First-principles data

Calculations on Fr$_{3}$NaBrCl$_{3}$ (Amm2, No. 38) with PBEsol yield a 193 nm refractive index of 2.118, an imaginary refractive index (193 nm) of 0.498 and an orientationally averaged refractive index in the long-wavelength limit of 1.645.